Computed values

crystal & space group & theory & spin splitting ΔE$_{VB}$ [meV] & linear-in-k valence-band spin-splitting parameter [eV Å] & SOC-induced conduction-band spin splitting [meV] & spin-splitting coefficient α for conduction electrons [eV Å] \\
\hline
Al3O3N & Pnma & r2SCAN with spin–orbit coupling & 0.00 & 0.00 & 0.00 & 0.00 \\
C$_{8}$H$_{8}$N$_{2}$S & P$\bar{1}$, #2 & r2SCAN with spin–orbit coupling & 0.00 & 0.00 & 0.00 & 0.00 \\